crystal & space group & method & mean atomic volume [Å³ per atom] \\
\hline
FeTaTi$_{4}$ & C2/m, #12 & DFT (r2SCAN) & 15.8 \\
SmNd$_{2}$Na$_{3}$Te$_{6}$ & C2/m, #12 & r2SCAN+rVV10 & 32.6 \\